Computed values

Crystal; Space group; System; Theory; Remark; Result
LiCaPb; P-6m2, no. 187; -; r²SCAN; -; "plasma energy ħω_p 2.6 eV; rms Fermi velocity √⟨v_F²⟩ 0.46 ×10⁶ m/s; logarithmic average phonon frequency ω_log 11 meV; Allen–Dynes root-mean-square phonon frequency ω2 18 meV; electron-phonon coupling constant λ times mean square phonon energy 95 meV²; energy below which phonons contribute 50% of the EPC constant λ 8.8 meV"
wurtz-stannite Cu2ZnSiS4; -; 600 K; r²SCAN; -; "κL along a 3.5 W/mK; phonon thermal conductivity along b 3.0 W/mK; κph ∥ c 3.7 W/mK"
LaYZr2O7; Imma, no. 74; p-type conduction; r2SCAN + SOC; -; "thermopower S with 1e+18 carriers/cm³ at 600 K 788 μV/K; thermopower S with 1e+19 carriers/cm³ at 600 K 590 μV/K; thermopower S with 1e+20 carriers/cm³ at 600 K 392 μV/K; thermopower S with 1e+21 carriers/cm³ at 600 K 197 μV/K"
AlB2-type ScB2; P6/mmm, no. 191; 600 K; r²SCAN; "metallic, and in good metals electrons carry most of the heat; by r2SCAN, their part is 84 W/(m K) at 300 K; the lattice part leaves out scattering by electrons, so may be too high"; "phonon thermal conductivity (κph) 33 W/mK; monoisotopic lattice thermal conductivity 36 W/mK; lattice thermal conductivity at a crystallite size of 100 nm 21 W/mK; lattice heat diffusivity 9.0 mm²/s; volumetric heat capacity at constant volume 3.64 MJ/(m³ K); specific-heat-weighted anharmonic phonon linewidth in percent of frequency 1.2"